With r2SCAN meta-GGA, we obtain for the asymmetric 48.6° grain boundary (2 -5 0)/(-14 -1 8) (Σ87) in CsCl-type NiAl an area-normalized excess volume of 0.38 angstrom, a shortest Al-Al contact of 2.49 angstrom, a smallest distance between an aluminum atom and any nickel atom of 2.24 angstrom and a shortest Ni-Ni contact of 2.34 angstrom.

With r2SCAN meta-GGA, we obtain for the 31° (5̄ 3̄ 4)/(3̄ 2 1) asymmetric grain boundary in θ-CuAl₂ an area-normalized excess volume of 0.05 angstrom, a shortest Al-Al contact of 2.62 angstrom, a smallest distance between an aluminum atom and any copper atom of 2.34 angstrom and a shortest Cu-Cu contact of 2.35 angstrom.

With r2SCAN meta-GGA, we obtain for the asymmetric 38.8° grain boundary (-8 -11 10)/(16 -5 -2) (Σ95) in fcc Rh (remark: a lower structure may exist) an area-normalized excess volume of 0.35 angstrom and a shortest Rh-Rh contact of 2.38 angstrom.